| formula | symmetry | case | theory | result |
|---|---|---|---|---|
| C4 Cr1 V2 Zr1 | #160 | - | PBEsol+DMFT | largest paramagnetic-state d-shell local moment at long times 0.908 μ_B; max. instantaneous d moment 2.099 μ_B; quasi-particle mass in units of the bare band mass 1.561 |
| Nb1 O6 Si2 | #162 | keeping the NbGe2O6 lattice | PBEsol+DMFT | largest paramagnetic-state d-shell local moment at long times 0.950 μ_B; max. instantaneous d moment 1.470 μ_B |
| cubic BaVO3 | - | - | PBEsol+DMFT | largest paramagnetic-state d-shell local moment at long times 0.453 μ_B; max. instantaneous d moment 1.597 μ_B; quasi-particle mass in units of the bare band mass 1.685 |
| Co8 Ta2 Ti1 W1 | #115 | at a pressure of 6 GPa | PBEsol+DMFT | largest paramagnetic-state d-shell local moment at long times 0.303 μ_B; max. instantaneous d moment 1.614 μ_B; quasi-particle mass in units of the bare band mass 1.412 |
| As1 Ni1 Pt5 | #123 | - | PBEsol+DMFT | largest paramagnetic-state d-shell local moment at long times 0.595 μ_B; max. instantaneous d moment 1.070 μ_B; quasi-particle mass in units of the bare band mass 1.508 |
| Co7 In1 | #225 | at a pressure of 7.5 GPa | PBEsol+DMFT | largest paramagnetic-state d-shell local moment at long times 0.715 μ_B; max. instantaneous d moment 1.634 μ_B; quasi-particle mass in units of the bare band mass 2.092 |
| Mn1 P1 Sr1 | #129 | at a pressure of 4.5 GPa | PBEsol+DMFT | largest paramagnetic-state d-shell local moment at long times 1.480 μ_B; max. instantaneous d moment 2.340 μ_B; quasi-particle mass in units of the bare band mass 2.960 |
| Cu1 Ni1 O2 | #98 | ε_biax = +3% in the (100) plane, all other strains zero | PBEsol+DMFT | largest paramagnetic-state d-shell local moment at long times 1.819 μ_B; max. instantaneous d moment 1.869 μ_B |
| Cr7Pb | I4/mmm | on the lattice of Cr7Ga | PBEsol+DMFT | largest paramagnetic-state d-shell local moment at long times 0.273 μ_B; max. instantaneous d moment 1.980 μ_B; quasi-particle mass in units of the bare band mass 1.329 |
| Cl6 Cu1 Rb2 V1 | #164 | - | PBEsol+DMFT | largest paramagnetic-state d-shell local moment at long times 2.965 μ_B; max. instantaneous d moment 3.092 μ_B |
| Fe4CoAl2 | R-3m | at 2 GPa | PBEsol+DMFT | largest paramagnetic-state d-shell local moment at long times 1.824 μ_B; max. instantaneous d moment 2.332 μ_B |
| Al6 Cr1 Ti1 | #123 | - | PBEsol+DMFT | largest paramagnetic-state d-shell local moment at long times 1.613 μ_B; max. instantaneous d moment 2.460 μ_B; quasi-particle mass in units of the bare band mass 3.566 |
| Mo1 O2 Sn1 | #156 | - | PBEsol+DMFT | largest paramagnetic-state d-shell local moment at long times 0.196 μ_B; max. instantaneous d moment 1.683 μ_B; quasi-particle mass in units of the bare band mass 1.207 |
| CsCl-type ruthenium monosilicide | - | - | PBEsol+DMFT | largest paramagnetic-state d-shell local moment at long times 0.000 μ_B; max. instantaneous d moment 1.399 μ_B; quasi-particle mass in units of the bare band mass 1.052 |
| Al1 Co1 Nb1 Ni1 | #131 | - | PBEsol+DMFT | largest paramagnetic-state d-shell local moment at long times 0.513 μ_B; max. instantaneous d moment 1.717 μ_B; quasi-particle mass in units of the bare band mass 1.689 |
| Fe1 Mn3 Ni4 | #123 | - | PBEsol+DMFT | largest paramagnetic-state d-shell local moment at long times 3.450 μ_B; max. instantaneous d moment 3.621 μ_B |
| IrCo3 | Imm2 | -1.6% biaxial strain in the (001) plane | PBEsol+DMFT | largest paramagnetic-state d-shell local moment at long times 0.605 μ_B; max. instantaneous d moment 1.577 μ_B; quasi-particle mass in units of the bare band mass 1.865 |
| T′-type La326 | - | at a pressure of 4 GPa | PBEsol+DMFT | largest paramagnetic-state d-shell local moment at long times 1.341 μ_B; max. instantaneous d moment 1.578 μ_B |
| K2 Li2 O4 Rh1 | #12 | - | PBEsol+DMFT | largest paramagnetic-state d-shell local moment at long times 0.749 μ_B; max. instantaneous d moment 1.412 μ_B |
| Au2 Co2 O6 Te1 | #12 | ε_biax = +4.5% in the (010) plane, all other strains zero | PBEsol+DMFT | largest paramagnetic-state d-shell local moment at long times 2.890 μ_B; max. instantaneous d moment 2.912 μ_B |
| Mn2PtPdNi2 | P4/mmm | - | PBEsol+DMFT | largest paramagnetic-state d-shell local moment at long times 3.701 μ_B; max. instantaneous d moment 3.827 μ_B |
| Co1 Cu1 Ti1 | #107 | - | PBEsol+DMFT | largest paramagnetic-state d-shell local moment at long times 0.363 μ_B; max. instantaneous d moment 1.619 μ_B; quasi-particle mass in units of the bare band mass 1.465 |
| In2 La1 Ni1 Pt1 | #129 | - | PBEsol+DMFT | largest paramagnetic-state d-shell local moment at long times 0.085 μ_B; max. instantaneous d moment 0.969 μ_B; quasi-particle mass in units of the bare band mass 1.121 |
| Ni2GeO4 (nickel germanate) | #227 | ε_[110] = +1.5%, uniaxial | PBEsol+DMFT | largest paramagnetic-state d-shell local moment at long times 1.876 μ_B; max. instantaneous d moment 1.909 μ_B |
| Ga8 Hf1 Mn3 | #156 | at a pressure of 1.5 GPa | PBEsol+DMFT | largest paramagnetic-state d-shell local moment at long times 3.599 μ_B; max. instantaneous d moment 3.730 μ_B |
| Mo3 Se3 Te5 V1 | #156 | at a pressure of 6 GPa | PBEsol+DMFT | largest paramagnetic-state d-shell local moment at long times 0.663 μ_B; max. instantaneous d moment 1.940 μ_B; quasi-particle mass in units of the bare band mass 1.601 |
| monoclinic molybdenum ditelluride | - | at a pressure of 2 GPa | PBEsol+DMFT | largest paramagnetic-state d-shell local moment at long times 0.087 μ_B; max. instantaneous d moment 1.752 μ_B; quasi-particle mass in units of the bare band mass 1.079 |
| SrCu3Ge4O12 | Im-3 | +1% biaxial strain in the (001) plane | PBEsol+DMFT | largest paramagnetic-state d-shell local moment at long times 0.881 μ_B; max. instantaneous d moment 0.949 μ_B |
| Sn3MoSe2Te6 | P3m1 | - | PBEsol+DMFT | largest paramagnetic-state d-shell local moment at long times 0.242 μ_B; max. instantaneous d moment 1.877 μ_B; quasi-particle mass in units of the bare band mass 1.056 |
| Ag2 Co1 Sc3 | #123 | biaxial ε∥ = +2.25%, (001) plane | PBEsol+DMFT | largest paramagnetic-state d-shell local moment at long times 0.368 μ_B; max. instantaneous d moment 1.463 μ_B; quasi-particle mass in units of the bare band mass 1.203 |
| Ba2 Bi2 F2 Ir1 Rh1 | #115 | - | PBEsol+DMFT | largest paramagnetic-state d-shell local moment at long times 0.074 μ_B; max. instantaneous d moment 1.009 μ_B; quasi-particle mass in units of the bare band mass 1.038 |
| LiMgLa2Ru2Si4 | C222 | - | PBEsol+DMFT | largest paramagnetic-state d-shell local moment at long times 0.178 μ_B; max. instantaneous d moment 1.478 μ_B; quasi-particle mass in units of the bare band mass 1.108 |